DFT results

At the rev-vdW-DF2 level, the reaction CO2* → CO* + O* on Mo(110) precovered with 6.2 O per nm² (1.12 nm² cell) (remark: this method missed its lab check on clean surfaces' barriers; the layer rearranges into a higher form than its reference, and a lower one may exist; any barrier to entering the layer is left out) shows an Ea,app (from the gas-phase reactant) of -0.65 eV. According to rev-vdW-DF2, the reaction Ru(dmpd)2* → Ru(CH3C(CH)CHC(CH2)CH3)(dmpd)* + H* on Ru(0001) precovered with 10.1 H per nm² (1.59 nm² cell, dmpd: 2,4-dimethylpentadienyl) (remark: this method missed its lab check on clean surfaces' barriers; the barrier may be too high, as the path starts above the reactants' lowest state; the search may have missed a lower arrangement of the layer; any barrier to entering the layer is left out; only an estimate, as no saddle converged) has an Ea,app (from the gas-phase reactant) of -0.23 eV.